antipolar orthorhombic (Pbca) HfO2 with Ni on 6.25% of the cation sites and compensating vacancies on 3.12% of the O sites (stress-free, one quasi-random Hf30Ni2O62 cell) was studied in r2SCAN+rVV10, where its effective coordination number of Ni equals 4.9, its average length of bonds to Ni equals 2.062 Å, its effective coordination number of Hf equals 6.7, its average length of bonds to Hf equals 2.125 Å, its effective coordination number of O equals 3.4 and its average length of bonds to O equals 2.122 Å.

Within r2SCAN+rVV10, monoclinic ZrO2, space group P21/c, doped with nickel (6.25% of cation sites) and containing 3.12% compensating oxygen vacancies (0 GPa, Zr30Ni2O62 quasirandom supercell, single configuration) is found to have an effective coordination number of Ni of 5.3, an average length of bonds to Ni of 2.053 Å, an effective coordination number of Zr of 6.6, an average length of bonds to Zr of 2.134 Å, an effective coordination number of O of 3.4 and an average length of bonds to O of 2.131 Å.